{"compound": "MnSi2", "space_group": "Fm-3m, No. 225", "method": "hybrid DFT (HSE06)", "magnetization M [μB/atom]": 0.83}
{"compound": "GaCo2Ru", "space_group": "Fm-3m, No. 225", "system": "cell parameters taken from FeCo2Ga", "method": "WC", "magnetization M [μB/atom]": 0.96}